DFT results

Compound  Space group  Method  Unit-cell edge length a [angstrom]  Lattice constant c [angstrom]  Calculated density [g/cm^3]  Mean nearest-neighbour distance [angstrom]
BaSiN2  I-42d  HSE06  5.516  7.532  5.607  2.009